{"compound": "Ta₂Mo intermetallic", "space_group": "I4/mmm, No. 139", "system": "(110) surface plane, 4.5 Å film", "method": "hybrid DFT (HSE06)", "remark": "doubtful", "D(E) averaged from about 0.2 eV below to about 0.2 eV above E_F [states/eV per atom]": 0.778}
{"compound": "V₄W₃Cr intermetallic", "space_group": "P4/mmm, No. 123", "system": "neutral antisite Cr on the vanadium sublattice (Cr_{V}) (8-fold site), 32-atom cell", "method": "HISS", "D(E) averaged from about 0.4 eV below to about 0.4 eV above E_F [states/eV per atom]": 0.726}
{"compound": "KNaGdTaO₅", "space_group": "P4/nmm, No. 129", "system": "Se substituting for O (Se_{O}) (6-fold site), 1 in 20", "method": "DFT (PBEsol)", "calculated largest gap near E_F [eV]": 2.817, "calculated gap between the highest occupied and lowest unoccupied levels [eV]": 2.817}
{"compound": "Cu₃AgZn₂Si₂S₈", "space_group": "C2, No. 5", "method": "DFT-LDA", "remark": "doubtful: it includes the strain energy of another functional's geometry", "E_mix (ref. Cu₂ZnSiS₄ and Ag₂ZnSiS₄, both I4̄) [meV/atom]": 15.08}
{"compound": "titanium chromium aluminum nitride (Ti₄CrAlN₂)", "space_group": "P6̄m2, No. 187", "system": "neutral Al vacancy (V_{Al}), 32-atom cell", "method": "HSE12s", "total magnetic moment per cell [Bohr magnetons]": 15.45, "largest local magnetic moment (spin contribution) [Bohr magnetons]": 3.581}
{"compound": "KTlCl4", "space_group": "I41/a", "system": "(001) surface, 15.1 Å film", "method": "DFT (r2SCAN)", "calculated minimum direct band gap [eV]": 2.898}
{"compound": "copper germanide", "space_group": "Pm3̄m, No. 221", "system": "(311) surface plane, 6.6 Å film", "method": "GAM", "remark": "doubtful: it includes the strain energy of another functional's geometry", "surface formation energy [J m-2]": 1.38}
{"compound": "manganese ditelluride", "space_group": "Cmcm, No. 63", "system": "Cr substituting for Mn (Cr_{Mn}), 1 in 8", "method": "rVV10", "D(E) averaged from about 0.4 eV below to about 0.4 eV above E_F [states/eV per atom]": 0.374, "spin polarization near E_F [%]": -7.94, "total magnetic moment per cell [Bohr magnetons]": 0.687, "largest local magnetic moment (spin contribution) [Bohr magnetons]": 3.121}
{"compound": "Mg2Cd3S3Te2", "space_group": "R3m", "method": "SevenNet-l3i5 (machine-learned potential)", "B_0 [GPa]": 43}
{"compound": "Zr₂PtPdGa₂ intermetallic", "space_group": "P6̄m2, No. 187", "system": "(112̄0) surface plane, 8.9 Å film", "method": "MACE-MPA-0 (machine-learned potential)", "surface formation energy [J m-2]": 1.62}
{"compound": "Ta2Ru3Al", "space_group": "P4/mmm", "method": "BEEF-vdW", "D(E) averaged from about 0.2 eV below to about 0.2 eV above E_F [states/eV per atom]": 0.798}
{"compound": "barium calcium nickel germanide (BaCaNi₄Ge₂)", "space_group": "P6̄m2, No. 187", "system": "Cu substituting for Ni (Cu_{Ni}) (6-fold site), 1 in 16", "method": "DFT (r2SCAN)", "unit cell dimension a [Å]": 4.098, "c [Å]": 10.47, "doped-site bond distance d_avg, averaged over the 6 nearest neighbours [Å]": 2.457, "lattice volume change on a per-atom basis [%]": 0.411}
{"compound": "RuPt₂CuAl₂ intermetallic", "space_group": "P4̄m2, No. 115", "system": "neutral Cu vacancy (V_{Cu}), 24-atom cell, from the pure elements", "method": "hybrid DFT (HSE06)", "remark": "doubtful: it includes the strain energy of another functional's geometry", "ΔE_f [eV]": 1.20}
{"compound": "MnFe₃Ni₂ intermetallic", "space_group": "P4mm, No. 99", "system": "(110) surface plane, 6.0 Å film", "method": "DFT (PBEsol)", "net magnetic moment μ [μB/atom]": 2.20}
{"compound": "Y5ZrN6", "space_group": "C2/m", "method": "DFT (r2SCAN)", "ΔE_f [eV per atom]": -1.99}
{"compound": "HfTi₃Cu₂ intermetallic", "space_group": "P4mm, No. 99", "system": "(110) surface plane, 8.4 Å film", "method": "hybrid DFT (HSE06)", "D(E) averaged from about 0.2 eV below to about 0.2 eV above E_F [states/eV per atom]": 0.837}
{"compound": "CsKAg2F6", "space_group": "I422", "method": "rSCAN", "D(E) averaged from about 0.4 eV below to about 0.4 eV above E_F [states/eV per atom]": 0.267}
{"compound": "YbH₂O₂Cl", "space_group": "P2₁/m, No. 11", "system": "F substituting for Cl (F_{Cl}), 1 in 4", "method": "DFT (r2SCAN)", "remark": "doubtful", "substitution energy [eV]": -1.71}
{"compound": "Ca₂AgGa₃Al₄ intermetallic", "space_group": "P4̄m2, No. 115", "system": "neutral Al interstitial (Alᵢ), 30-atom cell", "method": "DFT-LDA", "D(E) averaged from about 0.4 eV below to about 0.4 eV above E_F [states/eV per atom]": 0.284}
{"compound": "AlB₂N₂P", "space_group": "I4̄m2, No. 119", "system": "(100) surface plane, 4.5 Å film", "method": "HISS", "remark": "doubtful: it includes the strain energy of another functional's geometry", "surface formation energy [J m-2]": 1.96}
{"compound": "hafnium titanium nickel silicide (HfTiNi₂Si₂)", "space_group": "R3m, No. 160", "system": "neutral Si vacancy (V_{Si}) (4-fold site), 24-atom cell, from the pure elements", "method": "DFT (PBEsol)", "ΔE_f [eV]": 4.67}
{"compound": "lithium mercury bromide (Li₂HgBr₄)", "space_group": "I4̄2m, No. 121", "system": "neutral antisite Li on the Hg sublattice (Li_{Hg}), 35-atom cell", "method": "r²SCAN+D4", "total magnetic moment per cell [Bohr magnetons]": 1, "largest local magnetic moment (spin contribution) [Bohr magnetons]": 0.119}
{"compound": "zirconium titanium tin sulfide (ZrTiSnS₆)", "system": "2D slab", "method": "DFT-LDA", "remark": "doubtful", "CBM depth below vacuum [eV]": 6.17}
{"compound": "zirconium vanadium selenide (ZrVSe₄)", "space_group": "P2/m, No. 10", "method": "HISS", "D(E) averaged from about 0.2 eV below to about 0.2 eV above E_F [states/eV per atom]": 0.316, "spin polarization near E_F [%]": 43.25, "largest local magnetic moment (spin contribution) [Bohr magnetons]": 1.899}
{"compound": "indium bismuth telluride (InBi₄Te₇)", "space_group": "P3̄m1, No. 164", "method": "optB88-vdW", "D(E) averaged from about 0.4 eV below to about 0.4 eV above E_F [states/eV per atom]": 0.245}
{"compound": "Zr₄CN₃", "space_group": "P4/mmm, No. 123", "system": "(110) surface plane, 9.2 Å film", "method": "PET-OMat-S (machine-learned potential)", "surface formation energy [J m-2]": 1.21}
{"compound": "Zr₄InC₂S", "space_group": "P6̄m2, No. 187", "method": "DFT (r2SCAN)", "D(E) averaged from about 0.2 eV below to about 0.2 eV above E_F [states/eV per atom]": 0.223}
{"compound": "CoTeBr", "space_group": "Cm, No. 8", "method": "B3PW91", "calculated largest gap near E_F [eV]": 2.024, "calculated gap between the highest occupied and lowest unoccupied levels [eV]": 2.024}
{"compound": "AlGeP", "space_group": "P3m1, No. 156", "method": "PET-OMAD-S+D3(BJ) (machine-learned potential)", "mean atomic volume [Å3/atom]": 20.7}
{"compound": "In₄AlAsSb₄", "space_group": "P1, No. 1", "system": "Mg substituting for In (Mg_{In}) (site 2 of 4), 1 in 12", "method": "SOGGA", "remark": "doubtful", "substitution energy [eV]": 0.09}
{"compound": "tantalum tungsten silicide (TaWSi₄)", "space_group": "C2/m, No. 12", "method": "DFT-LDA", "D(E) averaged from about 0.4 eV below to about 0.4 eV above E_F [states/eV per atom]": 0.248}
{"compound": "InSb-IV", "space_group": "Cmcm", "system": "Ca substituting for In (site 2 of 2), 16.7% Ca", "method": "DFT-LDA", "D(E) averaged from about 0.4 eV below to about 0.4 eV above E_F [states/eV per atom]": 0.377}